DFT results

* MgSn(BO3)2 (R-3): a search for surface states (r²SCAN) (remark: may differ on a face or cut of like energy) calculated in-gap extent of unoccupied surface states below the bulk CBM 0.51 eV, calculated in-gap extent of occupied surface states above the bulk VBM 1.06 eV, calculated combined extension of occupied and unoccupied surface states into the gap 1.57 eV
* Ag2CdGeTe3Se (Cm): a search for surface states (r²SCAN+rVV10) (remark: may differ on a face or cut of like energy; a learned potential puts a cut that couldn't be used 0.07 J/m² lower; a narrow gap among heavy atoms, without spin-orbit coupling) calculated in-gap extent of unoccupied surface states below the bulk CBM 0.00 eV, calculated in-gap extent of occupied surface states above the bulk VBM 0.00 eV, calculated combined extension of occupied and unoccupied surface states into the gap 0.00 eV
* ZnCdTe₂ (P4̄m2): a search for surface states (r²SCAN+rVV10) (remark: may differ on a face or cut of like energy) calculated in-gap extent of unoccupied surface states below the bulk CBM 0.00 eV, calculated in-gap extent of occupied surface states above the bulk VBM 0.01 eV, calculated combined extension of occupied and unoccupied surface states into the gap 0.01 eV
* BiAl₂As (P4̄m2): a search for surface states (r²SCAN+rVV10) (remark: may differ on a face or cut of like energy) calculated in-gap extent of unoccupied surface states below the bulk CBM 0.00 eV, calculated in-gap extent of occupied surface states above the bulk VBM 0.00 eV, calculated combined extension of occupied and unoccupied surface states into the gap 0.00 eV
* Cd₂Si₂AsP₃ (C2): a search for surface states (r²SCAN) (remark: may differ on a face or cut of like energy) calculated in-gap extent of unoccupied surface states below the bulk CBM 0.39 eV, calculated in-gap extent of occupied surface states above the bulk VBM 0.00 eV, calculated combined extension of occupied and unoccupied surface states into the gap 0.39 eV
* Ca₅Si₂N₆ (C2/m): a search for surface states (r²SCAN) calculated in-gap extent of unoccupied surface states below the bulk CBM 1.25 eV, calculated in-gap extent of occupied surface states above the bulk VBM 0.03 eV, calculated combined extension of occupied and unoccupied surface states into the gap 1.27 eV
* AgCu3Ga4Te8 (P1): a search for surface states (r²SCAN+rVV10) (remark: may differ on a face or cut of like energy) calculated in-gap extent of unoccupied surface states below the bulk CBM 0.00 eV, calculated in-gap extent of occupied surface states above the bulk VBM 0.00 eV, calculated combined extension of occupied and unoccupied surface states into the gap 0.00 eV
* MoAg₂O₄ (Fd3̄m): a search for surface states (r²SCAN) (remark: may differ on a face or cut of like energy) calculated in-gap extent of unoccupied surface states below the bulk CBM 0.00 eV, calculated in-gap extent of occupied surface states above the bulk VBM 0.09 eV, calculated combined extension of occupied and unoccupied surface states into the gap 0.09 eV
* Zn₂LaPN₄ (I4̄2m): a search for surface states (r²SCAN) (remark: may differ on a face or cut of like energy) calculated in-gap extent of unoccupied surface states below the bulk CBM 0.74 eV, calculated in-gap extent of occupied surface states above the bulk VBM 0.00 eV, calculated combined extension of occupied and unoccupied surface states into the gap 0.74 eV
* AgDySe₂ (I4₁md): a search for surface states (r²SCAN) (remark: a learned potential puts a cut that couldn't be used 0.10 J/m² lower; the crystal distorts in a learned potential; 4f levels left out) calculated in-gap extent of unoccupied surface states below the bulk CBM 0.12 eV, calculated in-gap extent of occupied surface states above the bulk VBM 0.00 eV, calculated combined extension of occupied and unoccupied surface states into the gap 0.12 eV
* AlIn₃P₄ (I4̄2m): a search for surface states (r²SCAN+rVV10) (remark: may differ on a face or cut of like energy) calculated in-gap extent of unoccupied surface states below the bulk CBM 0.21 eV, calculated in-gap extent of occupied surface states above the bulk VBM 0.01 eV, calculated combined extension of occupied and unoccupied surface states into the gap 0.22 eV
* Ti₂Pb₃O₇ (I4/mmm): a search for surface states (r²SCAN) calculated in-gap extent of unoccupied surface states below the bulk CBM 0.00 eV, calculated in-gap extent of occupied surface states above the bulk VBM 0.00 eV, calculated combined extension of occupied and unoccupied surface states into the gap 0.00 eV
* BeHg₂Te₃ (Cmc2₁): a search for surface states (r²SCAN) calculated in-gap extent of unoccupied surface states below the bulk CBM 0.00 eV, calculated in-gap extent of occupied surface states above the bulk VBM 0.00 eV, calculated combined extension of occupied and unoccupied surface states into the gap 0.00 eV
* CuAgS (Cmcm): a search for surface states (r²SCAN) (remark: may differ on a face or cut of like energy) calculated in-gap extent of unoccupied surface states below the bulk CBM 0.01 eV, calculated in-gap extent of occupied surface states above the bulk VBM 0.00 eV, calculated combined extension of occupied and unoccupied surface states into the gap 0.01 eV
* Ti₂SrBaO₆ (P4/mmm): a search for surface states (r²SCAN) (remark: may differ on a face or cut of like energy; the crystal distorts in a learned potential) calculated in-gap extent of unoccupied surface states below the bulk CBM 0.15 eV, calculated in-gap extent of occupied surface states above the bulk VBM 1.18 eV, calculated combined extension of occupied and unoccupied surface states into the gap 1.33 eV
* corundum-type Ga₂O₃: a search for surface states (r²SCAN) calculated in-gap extent of unoccupied surface states below the bulk CBM 0.00 eV, calculated in-gap extent of occupied surface states above the bulk VBM 0.01 eV, calculated combined extension of occupied and unoccupied surface states into the gap 0.01 eV
* Mg2ZnO3 (P-3m1): a search for surface states (r²SCAN) calculated in-gap extent of unoccupied surface states below the bulk CBM 0.47 eV, calculated in-gap extent of occupied surface states above the bulk VBM 0.08 eV, calculated combined extension of occupied and unoccupied surface states into the gap 0.54 eV
* GaAgTeSe (I2₁2₁2₁): a search for surface states (r²SCAN+rVV10) (remark: may differ on a face or cut of like energy) calculated in-gap extent of unoccupied surface states below the bulk CBM 0.00 eV, calculated in-gap extent of occupied surface states above the bulk VBM 0.00 eV, calculated combined extension of occupied and unoccupied surface states into the gap 0.00 eV
* cassiterite (SnO₂): a search for surface states (r²SCAN) (remark: may differ on a face or cut of like energy) calculated in-gap extent of unoccupied surface states below the bulk CBM 0.00 eV, calculated in-gap extent of occupied surface states above the bulk VBM 0.56 eV, calculated combined extension of occupied and unoccupied surface states into the gap 0.56 eV
* cubic Ta₂CaO₆: a search for surface states (r²SCAN) (remark: may differ on a face or cut of like energy; the crystal distorts in a learned potential) calculated in-gap extent of unoccupied surface states below the bulk CBM 0.00 eV, calculated in-gap extent of occupied surface states above the bulk VBM 0.20 eV, calculated combined extension of occupied and unoccupied surface states into the gap 0.20 eV
* Pb2SeS (R-3m): a search for surface states (r²SCAN+rVV10) calculated in-gap extent of unoccupied surface states below the bulk CBM 0.00 eV, calculated in-gap extent of occupied surface states above the bulk VBM 0.00 eV, calculated combined extension of occupied and unoccupied surface states into the gap 0.00 eV
* AlGaCu₂S₄ (I4̄): a search for surface states (r²SCAN) (remark: may differ on a face or cut of like energy) calculated in-gap extent of unoccupied surface states below the bulk CBM 0.00 eV, calculated in-gap extent of occupied surface states above the bulk VBM 0.00 eV, calculated combined extension of occupied and unoccupied surface states into the gap 0.00 eV
* Ca₂SiO₄ (Fd3̄m): a search for surface states (r²SCAN) calculated in-gap extent of unoccupied surface states below the bulk CBM 0.00 eV, calculated in-gap extent of occupied surface states above the bulk VBM 0.14 eV, calculated combined extension of occupied and unoccupied surface states into the gap 0.14 eV
* CuBaSeF (P4/nmm): a search for surface states (r²SCAN) (remark: may differ on a face or cut of like energy) calculated in-gap extent of unoccupied surface states below the bulk CBM 0.00 eV, calculated in-gap extent of occupied surface states above the bulk VBM 0.22 eV, calculated combined extension of occupied and unoccupied surface states into the gap 0.22 eV